1. adlayer of iPr-amd on Cu(111), 1.41 nm² cell, iPr-amd: N,N'-diisopropylacetamidinate: RPBE//rev-vdW-DF2 (remark: not checked against measurements; the surface itself rearranges; at best metastable in rev-vdW-DF2; a forced packing, past saturation) average formation energy ΔE_form per adsorbed species at 2.8 adsorbates/nm², with gaseous CH4, NH3 and H2 as references 13.00 eV
2. NH adlayer on the Al-terminated θ-CuAl2(001) surface, in-plane cell area 1.46 nm²: optB88-vdW//rev-vdW-DF2 (remark: not checked against measurements) mean formation energy per adsorbate at 0.7 per nm², against NH3(g) and H2(g) -1.46 eV, mean formation energy per adsorbate at 2.7 per nm², against NH3(g) and H2(g) -1.62 eV, mean formation energy per adsorbate at 5.5 per nm², against NH3(g) and H2(g) -1.64 eV
3. surface-bound NH2 on the mixed Al/Co-terminated (110) plane of CoAl, in-plane cell area 0.91 nm²: r2SCAN+rVV10//rev-vdW-DF2 (remark: not checked against measurements; the program warned about an electronic state; the slab's lower magnetic state isn't used) mean formation energy per adsorbate at 6.6 per nm², against NH3(g) and H2(g) -0.65 eV
4. Mo3Si(110)-Si surface carrying an atomic P adlayer, in-plane cell area 1.35 nm²: RPBE//rev-vdW-DF2 (remark: not checked against measurements) mean formation energy per adsorbate at 13.3 per nm², against PH3(g) and H2(g) -0.23 eV, mean formation energy per adsorbate at 14.8 per nm², against PH3(g) and H2(g) -0.11 eV